Simulation summary

* rhombohedral K2Cd3Ga3 intermetallic (R3m, No. 160): PW91 density of states within about 0.2 eV of the Fermi level 0.434 states/eV per atom
* cubic IrCuAl intermetallic (F-43m, No. 216): PBEsol density of states within about 0.2 eV of the Fermi level 0.453 states/eV per atom, mean Fermi velocity 4.958 10⁵ m/s
* PbPtAs2 (R3m), at 4 GPa: r²SCAN density of states within about 0.2 eV of the Fermi level 0.423 states/eV per atom, mean Fermi velocity 6.439 10⁵ m/s
* NaCl-type ZnTe: WC density of states within about 0.2 eV of the Fermi level 0.446 states/eV per atom, mean Fermi velocity 6.492 10⁵ m/s
* bcc Mo: LDA density of states within about 0.2 eV of the Fermi level 0.623 states/eV per atom, mean Fermi velocity 8.088 10⁵ m/s
* monoclinic gallium germanide (Ga4Ge3) (C2/m, No. 12): PW91 density of states within about 0.2 eV of the Fermi level 0.408 states/eV per atom
* trigonal LiGaOTe (P3m1, No. 156): PBE density of states within about 0.2 eV of the Fermi level 0.409 states/eV per atom, mean Fermi velocity 6.171 10⁵ m/s
* orthorhombic gold bismuth hydride (AuBiH4) (Cmmm, No. 65), at a pressure of 1 GPa: rev-vdW-DF2 density of states within about 0.2 eV of the Fermi level 0.238 states/eV per atom
* orthorhombic Au2GaAl3 intermetallic (Pmmm, No. 47), at a pressure of 3 GPa: SCAN density of states within about 0.2 eV of the Fermi level 0.360 states/eV per atom
* TaPtS4, sheet, +1.5% biaxial strain in its plane: RPBE+SOC density of states within about 0.2 eV of the Fermi level 0.569 states/eV per atom
* W2Mo3 (Fmmm): PBE density of states within about 0.2 eV of the Fermi level 0.550 states/eV per atom
* Hf4TiC2N3 (R3m), +1.5% uniaxial strain along [0001]: PBE density of states within about 0.2 eV of the Fermi level 0.262 states/eV per atom
* CdTe (P63/mmc), on the lattice of MnTe: PBE (remark: doubtful) density of states within about 0.2 eV of the Fermi level 0.194 states/eV per atom
* tetragonal niobium zirconium oxide (NbZr2O6) (I4/mmm, No. 139): PBEsol density of states within about 0.2 eV of the Fermi level 0.514 states/eV per atom
* WNb6 (Fmmm): PBEsol density of states within about 0.2 eV of the Fermi level 1.187 states/eV per atom
* tetragonal Nb2RuCu intermetallic (P4/mmm, No. 123): r2SCAN+rVV10 density of states within about 0.2 eV of the Fermi level 0.744 states/eV per atom, mean Fermi velocity 3.217 10⁵ m/s
* PVSe4 (P-6m2): optB88-vdW density of states within about 0.2 eV of the Fermi level 0.350 states/eV per atom, spin polarisation near the Fermi level -18.31 %, largest spin moment on one atom 0.900 μB
* hexagonal manganese iron germanide (MnFeGe) (P6_3/mmc, No. 194): PBE density of states within about 0.2 eV of the Fermi level 0.719 states/eV per atom, spin polarisation near the Fermi level 2.44 %, largest spin moment on one atom 2.334 μB
* rock-salt GaAs: PBE density of states within about 0.2 eV of the Fermi level 0.577 states/eV per atom, mean Fermi velocity 9.314 10⁵ m/s
* RuCo (Pm-3m): PBE density of states within about 0.2 eV of the Fermi level 1.784 states/eV per atom, mean Fermi velocity 3.160 10⁵ m/s, spin polarisation near the Fermi level -42.83 %, largest spin moment on one atom 1.450 μB, energy relative to the CuPt type structure 131.5 meV/atom
* Mo2Co2NiSi4 (P3m1): revPBE density of states within about 0.2 eV of the Fermi level 0.498 states/eV per atom
* hexagonal CoCuPt intermetallic (P6_3/mmc, No. 194): PBE density of states within about 0.2 eV of the Fermi level 1.291 states/eV per atom, spin polarisation near the Fermi level -73.56 %, largest spin moment on one atom 1.925 μB
* Si3Sn (Fm-3m): PW91 density of states within about 0.2 eV of the Fermi level 0.545 states/eV per atom, mean Fermi velocity 12.47 10⁵ m/s
* Au2AlGaSe2Te2, two-dimensional crystal, keeping the In2AlGaSe2Te2 lattice: PBE+D3(BJ) density of states within about 0.2 eV of the Fermi level 0.479 states/eV per atom